Simulation summary

- single Cu adatom on Cu(110) under 1.5% biaxial compressive strain: transition-state theory on RPBE with r2SCAN+rVV10's prefactor (remark: not checked against measurements) hopping rate per path in the easiest direction at 25 °C 4.6e+07 s⁻¹, hopping rate per path in the easiest direction at 100 °C 4.1e+08 s⁻¹, hopping rate per path in the easiest direction at 250 °C 5e+09 s⁻¹, hopping rate per path in the easiest direction at 400 °C 2e+10 s⁻¹
- amorphous In-Ga-Zn-O (In:Ga:Zn = 3:1:2), O atom (bonded to 3 In and 1 Zn at 1.99 to 2.24 Å), quenched, defect-free, sample ID 4: LAK on r2SCAN geometries (remark: such values missed their lab check; a learned potential made the glass) ¹⁷O quadrupole coupling C_Q (eQV_zz/h) 2.57 MHz
- dissociation of adsorbed AlCl into adsorbed Al and adsorbed Cl on Al/Ir-terminated IrAl(110): harmonic transition-state theory on r2SCAN+rVV10//rev-vdW-DF2 (remark: the same calculation in rev-vdW-DF2 missed its lab check on barriers) log10 k_fwd (s⁻¹) at 200 °C -1.2, log10 k_fwd (s⁻¹) at 300 °C 1.2, log10 k_fwd (s⁻¹) at 400 °C 2.8, common logarithm of the rate constant of the back reaction in s⁻¹ per site, at 300 °C and unit coverages 11.3, log₁₀ of the surface reaction probability per collision from the gas phase at 300 °C 0.0
- fifth intermediate in the aqueous cleavage of the Si-N bond of Si(NH2)2(OH)-NHSiH3 (a cluster model of silicon nitride) by H2F3⁻, 3 further explicit waters, etchant at 1 mol/L, associative path; at this point: adduct: B3LYP-D4/C-PCM silicon–nitrogen separation along the bond to the leaving group 1.995 Å
- one Mn atom on suspended single-layer h-BN with a double vacancy: r2SCAN+rVV10 (remark: this method missed its lab check) binding energy at the global-minimum site with respect to the free atom, positive if bound 7.04 eV, transition-state energy relative to the isolated atom, for passage through the sheet -6.99 eV, most favourable site energy per Mn atom relative to bulk Mn -3.59 eV, E_f of the penetration transition state (μ_Mn = bulk Mn) -3.54 eV, energy relative to an adatom on the pristine sheet at its deepest site -6.88 eV, energy at the top of the pass-through path measured from the adatom state on the pristine monolayer -6.83 eV
- SiF(CH3)3 on the (111) surface of iridium: r2SCAN+rVV10//rev-vdW-DF2 (remark: the same calculation in rev-vdW-DF2 missed its lab check) adsorption energy (negative values indicate binding) -0.54 eV, reaction energy of formation from gaseous CH4, SiH4, HF and H2 -1.27 eV
- bare W(110) versus methylated amorphous SiO2 (a model of SiOCH), with 2.8 Si-CH3 and 1.4 OH per nm², initial uptake of tetrakis(dimethylamido)hafnium after the inhibitor trimethoxy(propyl)silane (100 Pa; a layer with a one-molecule gap in each cell wherever it stays), precursor at 10 Pa: transition-state theory on r2SCAN+rVV10 (no better than guessing on published processes) (remark: this method missed its lab check on sticking probabilities; first steps on ideal surfaces, not a film's selectivity; one patch of a glass that a learned potential made; the slab may have a lower form; this approach missed its lab check on selectivity) orders of magnitude by which uptake on W(110) is faster than on SiOCH at 150 °C 0.0
- CH3CH2OH* dissociation to CH3CHOH* + H* on F/Mo(110) with 10.7 F atoms/nm², slab cell with a surface area of 1.12 nm²: optB88-vdW//rev-vdW-DF2 (remark: the same calculation in rev-vdW-DF2 missed its lab check on clean surfaces' barriers; the layer rearranges into a higher form than its reference, and a lower one may exist; the layer has a lower arrangement that the search missed; the barrier may be too high, as the path starts above the reactants' lowest state) reverse Ea relative to isolated adsorbed products 1.00 eV
- amorphous TiO2 with 4.1 OH per nm², reaction O-H* + Ti(NMe2)4 → O-Ti(NMe2)3* + HNMe2 (Ti(NMe2)4 = tetrakis(dimethylamido)titanium) at a full inhibitor layer of (dimethylamino)trimethylsilane (bound by SiMe3(NMe2) + H* → SiC3H9* + C2H7N; 3.4 per nm²), less one molecule per cell,, 1.46 nm² cell, gas at 10 Pa: transition-state theory on rev-vdW-DF2//r2SCAN+rVV10 (remark: not checked against measurements; one patch of a glass that a learned potential made; with estimated vibrations) log10 k_fwd (k_fwd in s⁻¹, adsorbed reactant) at 250 °C 11.5, log10 kr (reverse reaction, kr in s⁻¹) at 250 °C 10.4, log10 of the reactive sticking coefficient at 250 °C -1.5
- clean Si(001)-2×1, strained by −1.5% in its plane, reaction S (adatom) + Si (top layer) → S (top layer) + Si (adatom) (an adatom's exchange into the top layer), 2.29 nm² cell: rev-vdW-DF2//r2SCAN+rVV10 (remark: not checked against measurements; a bare dimer is flat rather than buckled in some state) reaction energy (ΔE_rxn) 0.66 eV, ΔEr to the product at the lowest-energy site found 0.40 eV
- TaO2 (tantalum dioxide) (I41/a): rev-vdW-DF2 (remark: not checked against measurements) formation energy from the elements -2.8 eV per atom
- the transition state of the gas-phase oxidative addition Rh(EtCp) + NH3 → RhH(EtCp)(NH2), singlet path: ωB97X-D3(BJ) imaginary frequency ν‡ (absolute value) 1165 cm⁻¹, Hirshfeld group charge Q of the atoms originating from the first reactant 0.09 e
- gas-phase dissociative electron attachment e⁻ + CHCl=CHCl → CHClCCl⁻ (as loosely held pieces) + H, parent molecule: (Z)-1,2-dichloroethylene: B2GP-PLYP-D3(BJ)//ωB97X-D3(BJ) (remark: not checked against measurements) thermochemical threshold Eth(0 K) 1.60 eV
- Σ27 (115)[1-10] symmetric tilt grain boundary in rock-salt HfN: r2SCAN r_max of interstitial sites (site centre to nearest nucleus) 2.18 Å
- otherwise clean Si(001)-2×1, reaction CH3* + H* → CH4(g) (recombinative desorption) at neighbouring atoms of two dimers in one row (Si-CH3 and Ge-H), 2.36 nm² cell: rev-vdW-DF2//r2SCAN+rVV10 (remark: not checked against measurements) E_rxn to fully separated products 0.84 eV, ΔEr to the adsorbed product state, prior to desorption 0.68 eV, energy required to desorb the gaseous product 0.16 eV
- OC(O)CHC(O)O adsorbed on Pt(111): r2SCAN+rVV10//rev-vdW-DF2 (remark: the same calculation in rev-vdW-DF2 missed its lab check) formation energy (gas-phase references: H2O, CH4, H2) 6.37 eV
- B2 AgCd, r2SCAN-optimized geometry: LAK (remark: the lattice has imaginary phonons at 295 K in one or more functionals) ballistic-limit conductance per cross-sectional area, current crossing the (001) plane 0.821 ×10¹⁵ S/m², ballistic-limit conductance per cross-sectional area, current crossing the (110) plane 0.800 ×10¹⁵ S/m², ballistic-limit conductance per cross-sectional area, current crossing the (111) plane 0.851 ×10¹⁵ S/m²
- amorphous In-Ga-Zn-O (In:Ga:Zn = 5:1:6), O atom (bonded to 2 In and 1 Zn; to 2 In and 2 Zn without the defect; 3.75 Å from the defect) at an O vacancy holding one H (charge +1; as H on metal; the missing O was bonded to 2 In and 2 Zn; nearest metals Zn at 2.0 Å, In at 2.2 Å, Zn at 2.2 Å, In at 2.3 Å and Ga at 3.7 Å): r2SCAN (remark: such values missed their lab check; a learned potential made the glass) ¹⁷O quadrupole coupling C_Q (eQV_zz/h) 5.30 MHz, EFG asymmetry parameter η 0.37
- clean (001) surface of C54-type TiSi2, H2O adsorbed on a full inhibitor layer of (dimethylamino)trimethylsilane (bound by SiMe3(NMe2) → SiC3H9* + C2H6N*; 1.3 per nm²), in-plane cell area 1.57 nm²: r2SCAN+rVV10 (remark: the slab has a lower form) supercell dipole moment change due to adsorption, positive when the positive end points to the vacuum 0.01 e Å, ΔΦ -0.01 eV, zero-point energy correction to the adsorption energy 0.07 eV, harmonic-limit adsorption entropy at 250 °C, 1 bar -138 J/(mol K)
- gas-phase ion-pair formation e⁻ + AgCp → Ag⁺ + Cp⁻ + e⁻: B2GP-PLYP-D3(BJ)//ωB97X-D3(BJ) (remark: not checked against measurements) thermochemical threshold Eth(0 K) 7.33 eV
- RuOF4 + Si2H6 → RuO(SiH3)F3 + SiH3F (silylation, gas phase): r2SCAN-D4//ωB97X-D3(BJ) (remark: not checked against measurements; a species has a lower, rearranged form) ΔH of reaction at 298 K -196.6 kJ mol⁻¹
- otherwise H-covered Ge(001)-2×1, reaction SiH2* → Si* + H2(g) (elimination from an adsorbed fragment; the group's H leaves with one of its own H atoms) bridging neighbouring atoms of two dimers in one row (Ge and Ge), 2.56 nm² cell: ωB97M-V//r2SCAN+rVV10 (remark: not checked against measurements) ΔE‡ 2.10 eV, Eb,rev referenced to the adsorbed products 0.75 eV
- addition channel of the gas-phase MoO2Cl2 + H2 reaction leading to Mo(OH)2Cl2: ωB97X-D3(BJ) ΔSr(T = 298 K, P = 1 bar) -87.1 J/(mol K), ZPE contribution to the enthalpy of reaction 25.1 kJ mol⁻¹
- a-In-Zn-O (cation ratio In:Zn = 5:1), In atom (bonded to 6 O at 2.12 to 2.31 Å), quenched, defect-free, sample ID 2: r2SCAN with semicore states (remark: such values missed their lab check, which had only other elements; a learned potential made the glass) C_Q(¹¹⁵In) -98 MHz